Simulation summary

[transition-state theory on rev-vdW-DF2//r2SCAN+rVV10 (no better than guessing on published processes)] bare TiN(100) surface versus an amorphous SiO2 surface with 4.1 OH per nm², initial uptake of RuO4 after the inhibitor pyrrole (100 Pa; a layer with a one-molecule gap in each cell wherever it stays), gas-phase precursor at a pressure of 10 Pa (remark: this method missed its lab check on sticking probabilities; first steps on ideal surfaces, not a film's selectivity; one patch of a glass that a learned potential made; the limits are for a further step that takes 1 s or no time; the slab has a lower form; this approach missed its lab check on selectivity; uptake on SiO2 is rough; uptake on TiN(100) may be too high): log₁₀ of uptake rate on TiN(100) over SiO2 (lower limit, 150 °C) = 12.2, log₁₀ of uptake rate on TiN(100) over SiO2 (lower limit, 250 °C) = 10.7, log₁₀ of uptake rate on TiN(100) over SiO2 (lower limit, 350 °C) = 9.6, upper bound on log10(r_TiN(100)/r_SiO2) at 150 °C = 24.7, upper bound on log10(r_TiN(100)/r_SiO2) at 250 °C = 23.1, upper bound on log10(r_TiN(100)/r_SiO2) at 350 °C = 21.9
[RPBE//rev-vdW-DF2] adsorbed acac layer on Co/Si-terminated CoSi2(110), 1.21 nm² cell, acac: acetylacetonate (remark: not checked against measurements): E_f/adsorbate (mean) at 0.8 per nm², gas references CH4, H2O and H2 = 5.87 eV, E_f/adsorbate (mean) at 1.6 per nm², gas references CH4, H2O and H2 = 6.01 eV, E_f/adsorbate (mean) at 2.5 per nm², gas references CH4, H2O and H2 = 6.56 eV, E_f/adsorbate (mean) at 3.3 per nm², gas references CH4, H2O and H2 = 6.87 eV, E_f/adsorbate (mean) at 4.9 per nm², gas references CH4, H2O and H2 = 7.45 eV
[HSE06 + Boltzmann transport with a constant mean free path] ScRh3Si7 (space group R-3c), crystal structure from r2SCAN (remark: the same calculation in r2SCAN missed its lab check; the mean Hall coefficient's sign depends on the scattering that is assumed; so anisotropic that a polycrystal's value can lie far from the mean): ordinary low-field Hall coefficient RH for B ∥ a at 295 K (negative for electrons) = -27.1 ×10⁻¹⁰ m³/C, low-field ordinary Hall coefficient RH at 295 K for B ∥ c = -45.9 ×10⁻¹⁰ m³/C, ordinary Hall coefficient R0 in the weak-field limit at 295 K, averaged over directions (negative for electron-like carriers) = -33.3 ×10⁻¹⁰ m³/C
[r2SCAN+rVV10//rev-vdW-DF2] CH3 on Hf/N-terminated HfN(100) (remark: the same calculation in rev-vdW-DF2 missed its lab check on binding energies; the program warned about an electronic state): ΔG_ads (harmonic approximation, 200 °C, 10 Pa) = -1.44 eV, ΔG_ads (harmonic approximation, 300 °C, 10 Pa) = -1.22 eV, ΔG_ads (harmonic approximation, 400 °C, 10 Pa) = -1.01 eV
[binary-encounter-Bethe (BEB) theory on Hartree-Fock orbitals with an ωB97M-V threshold] gaseous SeBr3, name: selenium tribromide (remark: not checked against measurements): total electron ionization cross section at 70 eV = 15.4 Å², total electron ionization cross section at 100 eV = 14.4 Å², total electron ionization cross section at 200 eV = 10.7 Å², total electron ionization cross section at 500 eV = 5.97 Å², total electron ionization cross section at 1000 eV = 3.54 Å²
[ωB97X-D3(BJ)] gaseous Sn(O)Me2⁻, doublet, anion of: dimethyloxotin: internuclear separation R(Sn–O) = 1.896 Å, Sn(center)–C(ligand) distance = 2.210 Å, C-Sn-C bond angle = 99 °, angle C-Sn-O = 111 °
[RPBE + Boltzmann transport with electron-phonon scattering] LiPdGa2 (space group Fm-3m) (remark: the same calculation in r2SCAN missed its lab check on Hall coefficients for a constant mean free path): ordinary Hall coefficient R0 in the weak-field limit at 295 K (negative for electron-like carriers) = 0.677 ×10⁻¹⁰ m³/C, phonon-limited Hall mobility μH at 295 K = 5.1 cm²/(V s)
[r2SCAN on PBEsol geometries] Al6Re (space group Cmcm), randomly placed Re atoms on Al sites, 6.1 per 100 lattice sites, or 7% of the Al sites (remark: the perfect host distorts too; many defects may have changed form on relaxing): approximate relative contribution of aluminum to the PDOS at EF = 23 %, approximate relative contribution of rhenium to the PDOS at EF = 77 %
[rev-vdW-DF2] step in which adsorbed CH3C(O)C(CH)CH2 and adsorbed O react to give adsorbed CH2C(CH)C(CH2)O and adsorbed OH on Ru(10-11) (remark: this method missed its lab check; the barrier may be too low, as DFT didn't follow the whole path): activation energy relative to the separately adsorbed reactants = 1.34 eV
[DD-RSH-CAM] cubic Y2O3 (space group Ia-3), Ag interstitial defect (Ag_i) (remark: a lower state may be missing; the guest may have taken a host atom's site; the carriers may be the host's own; a further charge may be stable; this method missed its lab check): lowest stable charge state = -1 e
[ωB97M-V//ωB97X-D3(BJ)] gaseous ZnCl(hmds), name: (bis(trimethylsilyl)amido)chlorozinc: ΔE for cation relaxation from the neutral equilibrium structure = -0.44 eV
[DFT-r2SCAN] an N vacancy near the interface of pseudomorphic Al0.25Ga0.75N on GaN(0001), 6.1 Å into the Al0.25Ga0.75N from interface 1, the Ga face, (0001), of GaN against Al0.25Ga0.75N, at a site bonded to 1 Al + 3 Ga (remark: one site in one model; one charge is only metastable; the same calculation in HSE06 missed its lab check): trap energy ET − EV for the +3/+2 transition, with respect to the GaN valence band = -0.06 eV, trap energy ET − EV for the +3/+1 transition, with respect to the GaN valence band = -0.07 eV, trap energy ET − EV for the +2/+1 transition, with respect to the GaN valence band = -0.08 eV, trap energy ET − EV for the +1/0 transition, with respect to the GaN valence band = 2.49 eV, trap energy ET − EV for the 0/-1 transition, with respect to the GaN valence band = 2.76 eV
[optB88-vdW//rev-vdW-DF2] dissociation of adsorbed CHCHC into adsorbed CCHC and H on Rh(111) (remark: not checked against measurements): energy change of the surface reaction, each species adsorbed on its own = 0.32 eV
[HISS] interstitial H near the interface of HfO2/SiO2 on Si(110), 1.7 Å into the amorphous SiO2 from interface 4, the lower (110) face of Si against SiO2, bonded to 1 O at charge +1, bonded to 2 Hf at charge -1, Fermi level at the VBM of Si, against H2 molecules (remark: one site in one model; its depth differs with its charge; not checked against measurements): defect formation energy in charge state -1 = 2.48 eV
[HSE06 ΔSCF on r2SCAN geometries] ordered Hf0.5Zr0.5O2 (space group Pc), Au dopant on a Hf site (Au_Hf), polar orthorhombic phase, Hf and Zr in alternate (001) planes, charge +1, atom: Au with 6 O at 2.00 to 2.09 Å, part of the defect (remark: such values missed their lab check, which had only other elements; the frozen core may make Au's shifts too large): Au 4f core-level shift with respect to Au_Hf in the -3 charge state = 5.26 eV
[HSE06 on r2SCAN geometries] Si3Ge (P-4m2) with Bi on 12.5% of the Ge sites (1.5×10²¹ cm⁻³), ordered alloy, periodic array of neutral dopants, at the undoped r2SCAN lattice, no spin-orbit coupling (remark: this method missed its lab check; the Fermi level is uncertain; the sampled k-points may miss some valleys): Fermi energy referenced to the VBM = 1.257 eV